| compound | case | theory | remark | In 1s binding energy shift in the initial-state approximation, relative to the In mean in the pristine film [eV] | In 1s BE shift (initial state only, same atom, defective minus pristine) [eV] |
|---|---|---|---|---|---|
| amorphous In-Ga mixed oxide with a molar In-to-Ga ratio of 3:1 | In atom (bonded to 5 O; to 6 O without the defect; 2.52 Å from the defect) at an O vacancy holding one H (charge -1; as H on metal; the missing O was bonded to 3 In and 1 Ga; nearest metals In at 2.1 Å, Ga at 2.2 Å, In at 2.5 Å, In at 2.7 Å and In at 3.7 Å) | r²SCAN | not checked against measurements; a learned potential made the glass; it may ionize in a larger cell; metals trap two of the electrons, and in HSE06 such forms are almost never as stable as charge +1; without the cell's charged background, about 0.2 eV higher per unit of positive charge; with the core hole its sign may differ | -0.05 | -0.11 |
| amorphous In-Ga-Zn-O (In:Ga:Zn = 4:2:3) | In atom (bonded to 5 O; 3.80 Å from the defect) at interstitial H (charge -1; as a hydroxyl; nearest metals Zn at 2.4 Å, Zn at 2.4 Å, Ga at 2.5 Å, Zn at 2.6 Å and Ga at 2.8 Å) | r²SCAN | not checked against measurements; a learned potential made the glass; it may ionize in a larger cell; metals trap two of the electrons, and in HSE06 such forms are almost never as stable as charge +1; without the cell's charged background, about 0.2 eV higher per unit of positive charge; with the core hole its sign may differ | 0.07 | -0.10 |
| amorphous In-Ga-Zn-O (In:Ga:Zn = 10:1:1) | In atom (bonded to 6 O; 3.24 Å from the defect) at interstitial H (charge -1; as H on metal; nearest metals In at 1.9 Å, In at 2.0 Å, Ga at 2.8 Å, Ga at 3.0 Å and In at 3.1 Å) | r²SCAN | not checked against measurements; a learned potential made the glass; usually not the lowest form at this charge; without the cell's charged background, about 0.2 eV higher per unit of positive charge; with the core hole its sign may differ | -0.11 | -0.10 |
| InGaZnO4 in the amorphous phase | In atom (bonded to 4 O and 1 H; to 5 O without the defect; 2.34 Å from the defect) at an O vacancy holding one H (charge +1; as H on metal; the missing O was bonded to 1 In, 1 Ga and 1 Zn; nearest metals Ga at 1.7 Å, Zn at 2.1 Å, In at 2.3 Å, Zn at 2.8 Å and Zn at 3.0 Å) | r²SCAN | not checked against measurements; a learned potential made the glass; without the cell's charged background, about 0.2 eV higher per unit of positive charge; with the core hole its sign may differ | 0.77 | 0.70 |
| amorphous In-Ga mixed oxide with a molar In-to-Ga ratio of 1:5 | In atom (bonded to 5 O; 3.87 Å from the defect) at an O vacancy (charge 0; the missing O was bonded to 4 Ga; nearest metals Ga at 1.3 Å, Ga at 1.6 Å, Ga at 2.3 Å, Ga at 2.3 Å and Ga at 3.4 Å) | r²SCAN | not checked against measurements; a learned potential made the glass; with the core hole its sign may differ | 0.79 | 0.45 |
| amorphous In-Zn mixed oxide with a molar In-to-Zn ratio of 5:1 | In atom (with a share of the trapped electrons; neighbours O at 2.10, 2.13, 2.17 and 2.28 Å; nearest metal In at 2.83 Å; 4.34 Å from the defect) at interstitial H (charge -1; as a hydroxyl; nearest metals In at 2.4 Å, In at 2.7 Å, In at 2.7 Å, In at 2.7 Å and In at 2.8 Å) | r²SCAN | not checked against measurements; a learned potential made the glass; it may ionize in a larger cell; metals trap two of the electrons, and in HSE06 such forms are almost never as stable as charge +1; without the cell's charged background, about 0.2 eV higher per unit of positive charge; with the core hole its sign may differ | 0.05 | -0.17 |
| amorphous In-Ga-Zn-O (In:Ga:Zn = 2:1:1) | In atom (bonded to 5 O; 3.51 Å from the defect) at an O vacancy holding one H (charge -1; as H on metal; the missing O was bonded to 4 In; nearest metals In at 1.9 Å, In at 2.4 Å, In at 2.7 Å, In at 2.9 Å and In at 3.5 Å) | r²SCAN | not checked against measurements; a learned potential made the glass; it may ionize in a larger cell; metals trap two of the electrons, and in HSE06 such forms are almost never as stable as charge +1; without the cell's charged background, about 0.2 eV higher per unit of positive charge; with the core hole its sign may differ | 0.12 | 0.11 |
| amorphous In-Ga-Zn-O (In:Ga:Zn = 2:2:1) | In atom (bonded to 5 O and 1 H; to 6 O without the defect; 1.98 Å from the defect) at interstitial H (charge -1; as H on metal; nearest metals In at 1.9 Å, In at 2.0 Å, Ga at 2.8 Å, Ga at 3.0 Å and In at 3.3 Å) | r²SCAN | not checked against measurements; a learned potential made the glass; usually not the lowest form at this charge; without the cell's charged background, about 0.2 eV higher per unit of positive charge; with the core hole its sign may differ | -0.18 | -0.15 |
| amorphous In-Ga-Zn-O (In:Ga:Zn = 3:1:1) | In atom (bonded to 6 O; to 5 O without the defect; 2.98 Å from the defect) at interstitial H (charge -1; as a hydroxyl; nearest metals Zn at 2.5 Å, Ga at 2.5 Å, Zn at 2.5 Å, In at 2.6 Å and In at 2.8 Å) | r²SCAN | not checked against measurements; a learned potential made the glass; it may ionize in a larger cell; metals trap two of the electrons, and in HSE06 such forms are almost never as stable as charge +1; includes a lasting rearrangement of the glass; without the cell's charged background, about 0.2 eV higher per unit of positive charge; with the core hole its sign may differ | 0.09 | -0.03 |
| amorphous In-Ga-Zn-O (In:Ga:Zn = 2:1:2) | In atom (bonded to 5 O; 2.52 Å from the defect) at an O vacancy holding one H (charge -1; as H on metal; the missing O was bonded to 1 In, 1 Ga and 2 Zn; nearest metals Ga at 1.5 Å, In at 1.9 Å, Zn at 2.2 Å, In at 3.0 Å and In at 3.6 Å) | r²SCAN | not checked against measurements; a learned potential made the glass; metals trap two of the electrons, and in HSE06 such forms are almost never as stable as charge +1; without the cell's charged background, about 0.2 eV higher per unit of positive charge; with the core hole its sign may differ | 0.29 | 0.08 |
| amorphous In-Ga oxide (In:Ga = 1:1) | In atom (bonded to 5 O; to 6 O without the defect; 2.54 Å from the defect) at an O vacancy holding one H (charge +1; as H on metal; the missing O was bonded to 3 In and 1 Ga; nearest metals Ga at 1.9 Å, In at 2.2 Å, In at 2.5 Å, In at 2.8 Å and In at 3.2 Å) | r²SCAN | not checked against measurements; a learned potential made the glass; without the cell's charged background, about 0.2 eV higher per unit of positive charge; with the core hole its sign may differ | -0.06 | 0.23 |
| amorphous In-Ga-Zn-O (In:Ga:Zn = 1:1:2) | In atom (bonded to 5 O; 2.78 Å from the defect) at interstitial H (charge -1; as a hydroxyl; nearest metals Zn at 2.5 Å, Zn at 2.5 Å, Zn at 2.6 Å, Ga at 2.7 Å and In at 2.8 Å) | r²SCAN | not checked against measurements; a learned potential made the glass; metals trap two of the electrons, and in HSE06 such forms are almost never as stable as charge +1; includes a lasting rearrangement of the glass; without the cell's charged background, about 0.2 eV higher per unit of positive charge; with the core hole its sign may differ | 0.17 | 0.03 |
| amorphous In2O3 | In atom (bonded to 5 O; to 6 O without the defect; 2.47 Å from the defect) at an O vacancy (charge +2; the missing O was bonded to 4 In; nearest metals In at 2.3 Å, In at 2.5 Å, In at 2.5 Å, In at 2.6 Å and In at 3.1 Å) | r²SCAN | not checked against measurements; a learned potential made the glass; without the cell's charged background, about 0.2 eV higher per unit of positive charge; with the core hole its sign may differ | 0.45 | 0.41 |
| amorphous In-Ga-Zn-O (In:Ga:Zn = 3:1:2) | In atom (bonded to 5 O; 3.76 Å from the defect) at interstitial H (charge +1; as a hydroxyl; nearest metals In at 2.6 Å, In at 2.6 Å, In at 2.7 Å, In at 3.1 Å and In at 3.3 Å) | r²SCAN | not checked against measurements; a learned potential made the glass; without the cell's charged background, about 0.2 eV higher per unit of positive charge; with the core hole its sign may differ | 0.18 | 0.04 |
| amorphous In-Zn oxide (In:Zn = 2:1) | In atom (bonded to 5 O; 2.68 Å from the defect) at an O vacancy (charge +2; the missing O was bonded to 3 In and 1 Zn; nearest metals Zn at 1.9 Å, In at 2.3 Å, In at 2.6 Å, In at 2.7 Å and In at 3.2 Å) | r²SCAN | not checked against measurements; a learned potential made the glass; without the cell's charged background, about 0.2 eV higher per unit of positive charge; with the core hole its sign may differ | 0.31 | 0.58 |
| amorphous In-Ga-Zn-O (In:Ga:Zn = 1:3:2) | In atom (bonded to 5 O; 3.31 Å from the defect) at an O vacancy holding two H (charge +2; as one H on metal and a hydroxyl; the missing O was bonded to 2 In, 1 Ga and 1 Zn; nearest metals Ga at 1.7 Å, In at 2.2 Å, Zn at 2.6 Å, In at 2.7 Å and Ga at 3.7 Å) | r²SCAN | not checked against measurements; a learned potential made the glass; without the cell's charged background, about 0.2 eV higher per unit of positive charge; with the core hole its sign may differ | 0.04 | -0.04 |